Simulation summary

V2S3Se in P3m1 was studied in DFT (PBE) (remark: doubtful), where its density of states within about 0.4 eV of the Fermi energy equals 0.569 states/eV per atom and its spin polarization around the Fermi energy equals 0.46 %.
In (indium metal) in I-43m, no. 217 was studied in PBE+D3 (remark: doubtful), where its density of states within about 0.4 eV of the Fermi energy equals 0.458 states/eV per atom.
Within r2SCAN meta-GGA, HfNbO4 in I41/amd, no. 141 (remark: doubtful) is found to have a density of states within about 0.4 eV of the Fermi energy of 0.628 states/eV per atom.
Within DFT (PBE), rock-salt hafnium(III) nitride in Fm-3m, no. 225 is found to have a density of states within about 0.4 eV of the Fermi energy of 0.281 states/eV per atom.